Formula & Space group & Theory & Fermi-level density of states [per eV per atom] \\
\hline
InAg6Mg & Amm2 & r²SCAN & 0.30 \\